[PBEsol] zinc-blende InAs (F-43m), Te on As's site, charge +1 (remark: the host's gap nearly or wholly closes in this functional): harmonic tellurium–indium stretch constant for the 4 closest indium atoms = 3.3 eV/Å²